First-principles data

crystal  symmetry  functional  V/N [Å^3/atom]
Cu2GeAs2  I-42d  LDA  18.0
C₁₆H₄I₄N₄  P1̄  HSE06+D3  15.9